First-principles data

Sc2AuCdGe2 [Pmm2] by GGA-PBEsol → formation energy per atom -0.54 eV per atom
TiTaGe2Si2 [F222] by GGA-PBEsol → near-Fermi-level density of states (DOS, window half-width ≈ 0.2 eV) 0.281 states/eV per atom